Computed values

TlAgHfSe$_3$ (Cmcm) / r2SCAN / magnetic moment: 0.0 μB per atom
LiMnVO$_5$ (R32) / r2SCAN+U / magnetic moment: 0.0 μB per atom